Computed values

Within GGA-PBEsol, sodium metasilicate (Cmc21) (under biaxial strain of +2% in the (010) plane, other dimensions fixed) is found to have an average nearest-neighbour interatomic distance of 1.866 Å, a shortest O nearest-neighbour distance of 1.617 Å and a longest center-to-vertex distance in the O coordination polyhedron of 1.699 Å. indium phosphide (ε = +2% along [111], all other strain components zero) was studied in GGA-PBEsol, where its average nearest-neighbour interatomic distance equals 2.559 Å, its shortest P nearest-neighbour distance equals 2.559 Å and its longest center-to-vertex distance in the P coordination polyhedron equals 2.575 Å. lead indium niobate (P4/mmm) (same cell size and shape as Pb2InVO6) was studied in DFT-LDA, where its average nearest-neighbour interatomic distance equals 2.087 Å and its mean bond length between the Nb site and its 6 nearest neighbours equals 1.949 Å. Ta2WMoS8 (Cm) (+4.5% shear strain between [010] and [100]) was studied in PBE+D3(BJ), where its average nearest-neighbour interatomic distance equals 2.418 Å, its shortest W nearest-neighbour distance equals 2.415 Å and its longest center-to-vertex distance in the W coordination polyhedron equals 2.426 Å. Within GGA-PBEsol, a free-standing 2D crystal of CIPSe (uniaxially strained by +2% along a shortest lattice vector) is found to have an average nearest-neighbour interatomic distance of 2.300 Å, a vertical height h between the lowest and highest atoms of 3.371 Å, a shortest Se nearest-neighbour distance of 2.206 Å, a longest center-to-vertex distance in the Se coordination polyhedron of 2.213 Å and an in-plane strain perpendicular to the loading direction of -0.708 %. Within GGA-PBEsol, AlGaScN3 (I4mm) (same cell size and shape as ScInAlN3) is found to have an average nearest-neighbour interatomic distance of 2.080 Å and a mean bond length between the Ga site and its 6 nearest neighbours of 2.223 Å. Ga2InScO6 (P3m1) (under biaxial strain of +1% in the (0001) plane, other dimensions fixed) was studied in GGA-PBEsol, where its average nearest-neighbour interatomic distance equals 2.027 Å, its shortest Sc nearest-neighbour distance equals 1.933 Å and its longest center-to-vertex distance in the Sc coordination polyhedron equals 2.141 Å. Within GGA-PBE, CdSn2S3 (P-3m1) (same cell size and shape as Sn2GeS3) is found to have an average nearest-neighbour interatomic distance of 2.835 Å and a mean bond length between the Cd site and its 6 nearest neighbours of 2.774 Å. AlGaIn2O6 (Cm) (ε = +1.6% along [010], all other strain components zero) was studied in GGA-PBE, where its average nearest-neighbour interatomic distance equals 1.935 Å, its shortest O nearest-neighbour distance equals 1.807 Å and its longest center-to-vertex distance in the O coordination polyhedron equals 2.227 Å. Within GGA-PBE, NbTaLi2O6 (R3) (ε = +1.6% along [0001], all other strain components zero) is found to have an average nearest-neighbour interatomic distance of 1.942 Å, a shortest Ta nearest-neighbour distance of 1.910 Å and a longest center-to-vertex distance in the Ta coordination polyhedron of 2.132 Å. Within PBE+D3(BJ), VSn2S6 (P-3m1) (+2% biaxial strain in the (0001) plane, other dimensions held) is found to have an average nearest-neighbour interatomic distance of 2.528 Å, a shortest S nearest-neighbour distance of 2.441 Å and a longest center-to-vertex distance in the S coordination polyhedron of 2.573 Å. HfTiPb2O6 (P4/mmm) was studied in r²SCAN, where its average nearest-neighbour interatomic distance equals 2.145 Å, its cell length a equals 4.049 Å and its length of lattice vector c equals 8.017 Å.